- clean W(110), reaction Mo(cht)(CO)3 → C10H7MoO3* + H* (by C-H scission; Mo(cht)(CO)3 = tricarbonyl(cycloheptatriene)molybdenum), 1.13 nm² surface unit cell: RPBE//r2SCAN+rVV10 (remark: r2SCAN+rVV10 missed its lab check on barriers) ΔE$_{TS}$ (vs. separated reactants) -2.25 eV
- the gas-phase dissociative electron attachment e⁻ + HfCl3(OSiH3) → HfCl2(OSiH3)⁻ + Cl: ωB97M-V//ωB97X-D3(BJ) (remark: not checked against measurements) 0 K thermochemical limit for the reaction 4.11 eV
- orthorhombic Hf$_{0.5}$Zr$_{0.5}$O$_2$ capacitor with TiN(111) electrodes and an excess of 5.6 oxygen atoms per nm², O atom (bonded to 2 Hf at 2.11 to 2.27 Å and 2 Zr at 2.19 to 2.23 Å; 2.6 Å from the defect's centre; 4.1 Å into the orthorhombic Hf0.5Zr0.5O2 from the electrode's outer plane that the polarization points away from) at interstitial H (2.2 Å into the orthorhombic Hf0.5Zr0.5O2 from the electrode's outer plane that the polarization points away from) in a stack: LAK ΔSCF on r2SCAN geometries (remark: atoms' shifts narrowly missed their lab check; one small model of the interface; the oxide has a head-to-head domain wall) O 1s chemical shift relative to the same atom in the absence of the defect -0.17 eV
- gas-phase dissociative electron attachment e⁻ + AlMe2(NH2) → AlMe(NH2) + CH3⁻: r2SCAN-D4//ωB97X-D3(BJ) (remark: not checked against measurements) 0 K thermochemical limit for the reaction 3.42 eV
- monoclinic hafnium dioxide, Ta interstitial (Ta$_{i}$), net spin moment: 1 μB for charge +2, 0 μB for charge +1: HISS + one-dimensional multiphonon theory with HSE06 coupling (remark: other routes probably dominate; near or past the s-wave limit, so it only shows fast capture; such values missed their lab check badly, and real capture can be far faster) direct nonradiative multiphonon electron capture cross section at T = 300 K, initial charge state +2 1.2e-15 cm²
- ruthenium monoaluminide (Pm-3m), O interstitial (O$_{i}$): LAK + defect scattering theory (remark: not checked against measurements) dilute-limit defect resistivity per at.% 4.67 μΩ cm per at.%
- InGaZnO4 (P2/m), Si on Ga's site next to Zn on Ga's site, with its cations ordered, in its lowest form at each charge: hybrid DFT (HSE06) (remark: the supercell may bias an open shell's anisotropy; not checked against measurements) shift of the defect formation energy on -1.5% hydrostatic volume change, q = +1, Fermi level pinned at the valence band maximum 54 meV, shift of the defect formation energy on +1.5% hydrostatic volume change, q = +1, Fermi level pinned at the valence band maximum -62 meV, formation enthalpy change of the defect in charge state +1 with -2% equibiaxial strain in the (001) plane, Fermi energy at the valence-band edge -237 meV, formation enthalpy change of the defect in charge state +1 with +2% equibiaxial strain in the (001) plane, Fermi energy at the valence-band edge 202 meV, change in defect formation energy at -1% strain under uniaxial stress along [100], charge state +1, Fermi level at the VBM -44 meV, change in defect formation energy at +1% strain under uniaxial stress along [100], charge state +1, Fermi level at the VBM 42 meV
- gas-phase dissociative electron attachment e⁻ + NHiPr → NiPr + H⁻, parent molecule: isopropylaminyl radical: ωB97M-V//ωB97X-D3(BJ) (remark: not checked against measurements) 0 K thermochemical limit for the reaction 2.87 eV
- Ca$_2$InN (Cmcm), structure optimized with r2SCAN, axes chosen so that b > c > a: LAK ballistic conductance per unit area across the (111) plane 0.291 ×10¹⁵ S/m²
- clean Mo(110), ordered monolayer of the sulfonic acid C8H18O3S (R-SO3H → RSO3* + ½ H2, R = octyl): optB88-vdW on rev-vdW-DF2 geometries (remark: this kind of calculation missed its lab check) most stable coverage by energy per molecule (among 3.58, 4.09 and 4.77) 4.77 molecules/nm²
- Gd-substituted polar orthorhombic ZrO$_2$ with Gd on 6.25% of cation sites and 1.56% of the O sites vacant to compensate it, ε$_{xx}$ = ε$_{yy}$ = +1% referred to the polar phase's (111) plane, this phase's own lowest-energy orientation, one SQS realization, Zr$_{30}$Gd$_2$O$_{63}$: HSE06 on r2SCAN+rVV10 geometries (remark: not checked against measurements; 4f levels left out) theoretical energy gap (counting any defect levels) 5.05 eV
- zinc-blende gallium monoarsenide, substitutional Ir on the Ga site (IrGa): DD-RSH-CAM (remark: a charge may not be stable) upper limit of the stable charge-state range 2 e, lowest stable defect charge state -2 e
- 180° domain wall on the (10-10) plane in wurtzite AlN, zigzag-type domain wall, IDB* configuration, strained biaxially by -4% transverse to the polar axis: r2SCAN+rVV10 (remark: not checked against measurements) DW energy 303 mJ/m², domain-wall sideways-motion barrier per unit area (entire wall advancing one step) 820.8 mJ/m², critical field for barrierless motion of the entire domain wall at 0 K 40 MV/cm, polarization jump across the domain wall 310.0 μC cm⁻²
- elemental silicon-I, complex of Ga at a substitutional site and the Co interstitial (Ga$_{Si}$–Co$_{i}$), most stable configuration of each charge state: hybrid DFT (HSE06) lowest eigenvalue of the elastic dipole tensor in charge state 0 (positive for lattice expansion) 3.8 eV, intermediate principal elastic dipole component, charge 0 (sign convention: positive = expansive) 3.8 eV, largest eigenvalue of the defect force-dipole tensor at charge 0 (positive when the defect expands the lattice) 5.0 eV
- C-type yttrium(III) oxide, oxygen divacancy (VO–VO), charge -1, spin 1/2, about C2 symmetry, nucleus: Y with 5 O at 2.23 to 2.33 Å, 3.56 Å from the atom with the most spin, mean of 2 alike: DD-PBE0 on HSE06 geometries site spin magnetisation (Voronoi-cell integration) -0.006 electrons
- a-InGaZnO (In:Ga:Zn = 2:1:2), random atom, free of defects: LAK ΔSCF on r2SCAN geometries (remark: not checked against measurements; a learned potential made the glass) ΔE$_B$(Ga 2p) relative to the Ga average in the defect-free film (mean of 8 sites) -0.05 eV, E$_b$(Ga 2p, lowest of 8 sites) − E$_b$(Ga 2p, defect-free film mean) -0.29 eV, Ga 2p core-level binding energy shift relative to the Ga average in the defect-free film (maximum over 8 sites) 0.29 eV, intersite spread in the chemical shift of the Ga 2p photoelectron binding energy (1σ, 8 sites) 0.19 eV, ΔE$_B$(In 3d) relative to the In average in the defect-free film (mean of 8 sites) -0.05 eV, E$_b$(In 3d, lowest of 8 sites) − E$_b$(In 3d, defect-free film mean) -0.42 eV